Computed values

Q: What does HSE06 give for the strontium tin phosphide Sr₅Sn₂P₆ in Pbam?
A: The calculated minimum vertical gap between the valence and conduction bands is 0.82 eV and the calculated SOC-corrected band gap is 0.74 eV.

Task: estimate the HSE06 result for the thallium lutetium indium selenide Tl₃LuIn₂Se₆ in C2/m.
Answer: calculated minimum vertical gap between the valence and conduction bands 0.78 eV and calculated SOC-corrected band gap 0.46 eV